First-principles data

## (10$\bar{1}$0)-oriented Ge$_5$Si surface (P$\bar{6}$2m), H-terminated 11.9 Å slab
SevenNet-l3i5 (machine-learned potential) results
γ (relative to bulk and molecular H$_2$): 0.436 J/m²

## MgCu4Bi (F-43m), Cd substituting for Bi, 1 in 4
r²SCAN results
DOS within ~0.4 eV of E$_F$: 0.218 states/eV per atom

## Na$_2$CdSiS$_4$ (I$\bar{4}$2m)
HSE results
calculated E$_{gap}$: 3.58 eV

## (110)-oriented Au$_2$AgZn surface (P4/mmm), 10.4 Å thick
LDA (VWN) results
remark: doubtful: it includes the strain energy of another functional's geometry
surface energy: 1.21 J/m²

## (100)-oriented NiCu$_5$ surface (C2/m), 7.5 Å thick
DFT-LDA results
remark: doubtful: it includes the strain energy of another functional's geometry
surface energy: 2.59 J/m²

## BaNiO2, film, in (100) orientation,, thickness ≈ 14 Å
r²SCAN results
IP: 3.11 eV

## CdCl$_2$ (Fdd2)
r²SCAN results
direction-averaged hole mass m$_h$ (harmonic mean): 1.245 m_e

## Ba2OsH6 (Fm-3m), (111) surface, 4.6 Å film
GGA-PBEsol results
IP: 2.67 eV

## Na$_2$AgSbBr$_6$ (R3), Te substitutional on Br (site 1 of 2), substituted fraction x = 1/24
DFT-LDA results
remark: doubtful: the moment doesn't fit the electron count, so bands are partly filled on this k-mesh
total magnetization of the cell: 0.899 Bohr magnetons
maximum local spin moment: 0.601 Bohr magnetons

## Mo2SeTe3 (Cm), sheet, 2 layers
v2-sregTM results
remark: doubtful
electron affinity (EA): 4.35 eV

## Li$_6$Be$_3$SiGe$_2$ (Imm2)
HSE results
mixing energy relative to Li$_2$BeSi and Li$_2$BeGe in the F$\bar{4}$3m structure: 0.039 meV atom⁻¹

## K$_4$RuN$_6$O$_{12}$ (R$\bar{3}$), neutral K-site vacancy (site 1 of 2), cell size N$_{atoms}$ = 46
GGA-PBEsol results
remark: doubtful
total magnetization of the cell: 0.324 Bohr magnetons
maximum local spin moment: 0.188 Bohr magnetons

## (010)-oriented Hg$_3$S$_2$Te surface (Cc), 6.5 Å thick
PET-OMAD-S (machine-learned potential) results
surface energy: 0.18 J/m²

## FePt (Pmma), neutral Fe vacancy, 32-atom cell, Fe-rich
r²SCAN results
defect formation enthalpy ΔH$_f$: 1.39 eV

## (110)-oriented MnCo$_2$Al$_3$ surface (P4/mmm), 6.0 Å thick
GGA-PBEsol results
E$_{vac}$ − E$_F$: 4.86 eV

## Cs3IrH6 (Fm-3m), (110) surface, 6.3 Å film
TM results
remark: doubtful: it includes the strain energy of another functional's geometry
surface energy: 0.31 J/m²

## MgPb$_3$SnS$_5$ (Cm), neutral Pb self-interstitial, 30-atom simulation cell, with respect to the elemental phases
optB86b-vdW results
remark: doubtful: it includes the strain energy of another functional's geometry
defect formation enthalpy ΔH$_f$: 2.34 eV

## HfPdAgIn (F$\bar{4}$3m), Zn substitutional on In, substituted fraction x = 1/8
vdW-DF results
DOS within ~0.4 eV of E$_F$: 0.434 states/eV per atom

## chalcopyrite CdSnP2 (I-42d), Au substituting for Cd, 1 in 8
HSE results
calculated maximum gap around the Fermi energy: 0.911 eV
calculated energy gap between occupied and unoccupied states: 0.000 eV
measured: undoped CdSnP2 (chalcopyrite, I-42d): band gap 1.17 eV (direct, lowest interband transition A)

## WMoSTeSe2 (Cm)
vdW-DF-C09 results
direction-averaged hole mass m$_h$ (harmonic mean): 1.337 m_e

## BaSrVO$_4$ (Cmcm)
PET-OMat-S (machine-learned potential) results
volume: 14.9 Å3/atom

## (110)-oriented fluorite-type RaF$_2$ surface, 9.0 Å thick
GGA-PBEsol results
IP: 6.31 eV

## (100)-oriented MgLaIrSi$_2$ surface (I$\bar{4}$m2), 8.2 Å thick
HSE results
DOS within ~0.2 eV of E$_F$: 0.494 states/eV per atom

## LiGaO2 (I-42d), (110) surface, 9.5 Å film
HISS results
calculated E$_{gap}$: 5.29 eV
measured: bulk LiGaO2 (orthorhombic, Pna21): band gap 5.6 eV

## LaRhSn5 (P4/mmm)
r²SCAN results
remark: doubtful: the cell's symmetry or starting geometry may have kept it from a lower structure
DOS within ~0.4 eV of E$_F$: 0.464 states/eV per atom

## TaRh$_7$ (Fm$\bar{3}$m), neutral interstitial O, cell size N$_{atoms}$ = 32
MS-PBEl results
DOS within ~0.4 eV of E$_F$: 0.916 states/eV per atom

## Cd$_5$CuZnSTe$_6$ (P1), intermediate pair configuration
PET-MAD-S 1.6 (machine-learned potential) results
energy of the pair relative to the two isolated defects: 0.168 eV

## NbGaF6 (P312), W substituting for Nb, 1 in 6
GGA-PBEsol results
total magnetization of the cell: 1 Bohr magnetons

## Ti$_2$Co$_2$Al (P4/mbm)
GGA-PBEsol results
DOS within ~0.2 eV of E$_F$: 0.826 states/eV per atom

## NiSnSb$_2$ (P3m1)
SevenNet-0 (machine-learned potential) results
remark: doubtful: it relaxed to a cell whose proportions differ from the given one's by over 8%
lowest zone-center optical phonon frequency (negative if imaginary): 34.02 cm-1

## Sn2Cr3Se8 (C2/m), neutral Sn vacancy, 26-atom cell
MS0 results
DOS within ~0.4 eV of E$_F$: 0.238 states/eV per atom
spin polarization near E$_F$: 32.41 %
total magnetization of the cell: 15.2 Bohr magnetons
maximum local spin moment: 3.043 Bohr magnetons

## Ag$_2$SnSSe$_2$ (Cm), Cd substitutional on Ag, substituted fraction x = 1/12
r²SCAN results
remark: doubtful
energy of substitution: -0.50 eV